Calculated properties

[HSE06] LuAlO3 (R-3): cell volume per atom = 11.3 Å³ per atom